Computed values

Q: What does r²SCAN give for shandite Rh3Sn2S2 (R-3m)?
A: The ΔH_f is -0.55 eV atom⁻¹.

Task: estimate the GGA-PBE result for orthorhombic PrPt (Pnma).
Answer: ΔH_f -1.09 eV atom⁻¹
Experimentally, PrPt (Cmcm) has a formation enthalpy of -206.9 kJ/mol (298 K, high temperature calorimetry).

Task: estimate the r²SCAN result for tetragonal Y3BC3 (P4/mmm).
Answer: ΔH_f -0.57 eV atom⁻¹

Task: estimate the r²SCAN result for GdNbO4 (C2/c).
Answer: ΔH_f -3.41 eV atom⁻¹

Q: What does r²SCAN+rVV10 give for rhombohedral Hf2PS2 (R-3m)?
A: The ΔH_f is -1.63 eV atom⁻¹.

Q: What does r²SCAN give for tetragonal LiLaC4 (P4/mmm)?
A: The ΔH_f is 0.27 eV atom⁻¹.

Task: estimate the GGA-PBE result for tetragonal K2NiAs2 (I41/amd).
Answer: ΔH_f -0.35 eV atom⁻¹

Q: What does r²SCANh give for wurtzite-derived β-copper gallium oxide?
A: The ΔH_f is -1.38 eV atom⁻¹.